Computed values

r2SCAN+U gives Cr₃Zn₂O₈ (#2) an electron DOS mass mde of 4.7 m_e, an effective DOS Nc (T = 300 K) of 2.6e+20 cm⁻³, a CB1–CB2 separation within the CBM spin channel of 0.17 eV, a separation between Ec↑ and Ec↓ of 1.79 eV, a hole effective mass of 1.9 m_e and a density of states effective mass of holes of 2.1 m_e. r2SCAN+rVV10 gives copper indium diselenide (#121) an electron DOS mass mde of 0.26 m_e, an effective DOS Nc (T = 300 K) of 3.3e+18 cm⁻³, an energy of the next conduction band above the lowest one of 1.39 eV, a hole effective mass of 2.7 m_e, a density of states effective mass of holes of 6.5 m_e and an effective density of states in the valence band at 300 K of 4.2e+20 cm⁻³. When CuInSe2 (chalcopyrite, I-42d) is measured, the hole mass is 0.71 m_e (300 K).